La2Bi7O14 [P1] by DFT (r2SCAN) => mean atomic volume 18.0 Å3/atom
KNaNdTaO$_{5}$ [P4/nmm] by DFT (r2SCAN) => average vibrational frequency of the potassium atoms 105 cm⁻¹, average vibrational frequency of the sodium atoms 233 cm⁻¹, average vibrational frequency of the neodymium atoms 136 cm⁻¹, average vibrational frequency of the tantalum atoms 191 cm⁻¹, average vibrational frequency of the oxygen atoms 419 cm⁻¹
Ag$_{7}$NiF$_{12}$ (silver nickel fluoride) [R-3] by r2SCAN+U => ⟨ω$_{ph}$⟩ 183 cm⁻¹, Debye characteristic temperature from the first moment of the phonon spectrum 352 K, maximum phonon gap 31 cm⁻¹, zero-point energy (ZPE) 34.1 meV atom⁻¹, constant-volume specific heat capacity at 298 K 0.440 J/(g K)
Ag2MgSiS4 [I-42m] by DFT (r2SCAN) => clamped-ion dielectric permittivity ε(∞) 5.28, ionic dielectric constant ε$_{ion}$ 2.42, refraction index 2.30, refractive index anisotropy (Δn) 0.144, sub-bandgap reflectance 0.155, electronic polarizability volume 24.3 Å³ per formula unit
MgPdPt$_{2}$O$_{6}$ (magnesium palladium platinum oxide) [Cmmm], 600 K by DFT (r2SCAN) => frequency at which the normalised accumulated lattice thermal conductivity reaches 50% 79 cm⁻¹, frequency at which the normalised accumulated lattice thermal conductivity reaches 90% 217 cm⁻¹
CuOsCl$_{6}$ (copper osmium chloride) [C2/m], 300 K by r2SCAN+rVV10 => frequency at which the normalised accumulated lattice thermal conductivity reaches 50% 42 cm⁻¹, frequency at which the normalised accumulated lattice thermal conductivity reaches 90% 98 cm⁻¹
copper oxychloride [C2/m] by DFT (r2SCAN) (remark: has imaginary modes; without LO-TO splitting) => highest optical phonon frequency at Γ 3497 cm⁻¹
Ti6Ga2O [Fm-3m] by DFT (r2SCAN) => pressure coefficient of the highest-frequency mode 6.7 cm-1/GPa, −d ln ω$_{max}$/d ln V 1.97, lowest mode Grüneisen constant from 50 cm-1 upwards 0.8, K 146 GPa